1. cubic SiH2F2 [P-43m, no. 215]: hybrid DFT (HSE06) theoretical band-gap energy 7.59 eV
2. tetragonal V2ThCdO8 [I-4m2, no. 119]: hybrid DFT (HSE06) theoretical band-gap energy 4.62 eV
3. cubic LaK2IO6 [Fm-3m, no. 225]: DFT (PBE) theoretical band-gap energy 2.16 eV
4. cubic TiAg3CsS4 [P-43m, no. 215]: an optimally tuned hybrid with spin-orbit coupling theoretical band-gap energy 2.89 eV
5. monoclinic terbium disulfide [P2_1/c, no. 14]: DFT (r2SCAN) (remark: 4f levels left out) theoretical band-gap energy 0.67 eV
6. trigonal W2VS4Cl2 [P-3m1, no. 164]: r2SCAN+rVV10 theoretical band-gap energy 0.96 eV
7. rhombohedral rubidium chlorate [R3m, no. 160]: r2SCAN+rVV10 theoretical band-gap energy 5.55 eV
8. triclinic La3CO2I3 [P-1, no. 2]: hybrid DFT (HSE06) theoretical band-gap energy 1.09 eV
9. orthorhombic SnBa2Br6 [Pnma, no. 62]: HSEsol theoretical band-gap energy 3.87 eV
10. hexagonal YCaRbF6 [P-6, no. 174]: hybrid DFT (HSE06) theoretical band-gap energy 9.36 eV
11. monoclinic TlRbBr3 [C2/m, no. 12]: hybrid DFT (HSE06) theoretical band-gap energy 2.60 eV
12. cubic CuBa2SbO6 [Fm-3m, no. 225]: hybrid DFT (HSE06) theoretical band-gap energy 0.76 eV
13. monoclinic RbTl3CO3Cl2 [Pm, no. 6]: hybrid DFT (HSE06) theoretical band-gap energy 3.68 eV
14. tetragonal potassium aluminium tetrafluoride [P4/mbm, no. 127]: DD-r2SCANH theoretical band-gap energy 13.74 eV
15. orthorhombic yttrium orthoborate [C222_1, no. 20]: DFT (r2SCAN) theoretical band-gap energy 5.27 eV
16. rhombohedral Zr5B6H4 [R-3m, no. 166]: DFT (PBE) theoretical band-gap energy 0.00 eV
17. tetragonal Al2CaTe4 [I-4, no. 82]: HSEsol theoretical band-gap energy 3.01 eV
18. cubic tripotassium tetrathiovanadate [I-43m, no. 217]: hybrid DFT (HSE06) theoretical band-gap energy 2.48 eV
19. monoclinic potassium trithiotellurite [Cc, no. 9]: HSEsol theoretical band-gap energy 3.31 eV
20. tetragonal Bi2Mg2LiCs [P4/nmm, no. 129]: HSEsol theoretical band-gap energy 1.22 eV
21. trigonal Y2CI2 [P-3m1, no. 164]: r2SCAN+rVV10 theoretical band-gap energy 0.76 eV
22. trigonal Hf5Rb4O12 [P-3m1, no. 164]: HSEsol theoretical band-gap energy 5.19 eV
23. tetragonal Na11O4N [I4/m, no. 87]: hybrid DFT (HSE06) theoretical band-gap energy 1.41 eV
24. tetragonal PdBaSi2O6 [I4/mmm, no. 139]: hybrid DFT (HSE06) theoretical band-gap energy 3.37 eV
25. CsAlF4 [P4/mmm]: hybrid DFT (HSE06) theoretical band-gap energy 9.41 eV
26. rhombohedral AgPaB2O6 [R-3, no. 148]: DD-r2SCANH with spin-orbit coupling theoretical band-gap energy 5.19 eV
27. orthorhombic InTlO2Cl2 [Pmm2, no. 25]: DFT (r2SCAN) theoretical band-gap energy 1.75 eV
28. NaAlSe2 [I4/mcm]: hybrid DFT (HSE06) theoretical band-gap energy 3.30 eV
29. tetragonal Os3RuHf4 [I4/mmm, no. 139]: DFT (r2SCAN) theoretical band-gap energy 0.00 eV
30. tetragonal RuAlO4 [P-42_1m, no. 113]: DFT (r2SCAN) theoretical band-gap energy 0.23 eV
31. trigonal Au2CuTlS2 [P-31m, no. 162]: hybrid DFT (HSE06) theoretical band-gap energy 1.68 eV
32. rhombohedral VTaBa3O8 [R3m, no. 160]: DFT (r2SCAN) theoretical band-gap energy 4.33 eV